First-principles data

hybrid DFT (HSE06) run on RbKCs2Te6 (Cm) finished: energy of mixing from CsRbTe3 and CsKTe3 in the Cmc21 structure = 0.579 meV/atom